DFT results

bare RuAl(110) surface, Cl atom (bonded to W; one of 3 alike) of intact adsorbed WCl6, coverage 1.00 per nm² by RPBE ΔSCF on r2SCAN+rVV10 geometries (remark: not checked against measurements; at best metastable, as a reacted form is lower; a charge-transfer final state, so the main line may lie higher) => Cl 2p3/2 XPS chemical shift referenced to Cl bonded to W in the free WCl6 molecule after addition of the adsorbate-free surface's work function -2.96 eV